hexagonal YbCuGe (P6₃/mmc) by r2SCAN → states at the Fermi level per eV per atom of its element (Yb 5d) 0.48, states at the Fermi level per eV per atom of its element (Yb 4f) 3.25, states at the Fermi level per eV per atom of its element (Cu 3d) 0.21, states at the Fermi level per eV per atom of its element (Ge 4s) 0.013, states at the Fermi level per eV per atom of its element (Ge 4p) 0.71
orthorhombic AuSnIrS₃ (Cmcm) by r2SCAN → states at the Fermi level per eV per atom of its element (Au 5d) 0.17, states at the Fermi level per eV per atom of its element (Sn 5s) 0.053, states at the Fermi level per eV per atom of its element (Sn 5p) 0.21, states at the Fermi level per eV per atom of its element (Ir 5d) 0.42, states at the Fermi level per eV per atom of its element (S 3p) 0.26